First-principles data

r²SCAN run on Y2Sb, (001) film, about 8 Å thick, with Lu for the outermost Y finished: work function = 2.67 eV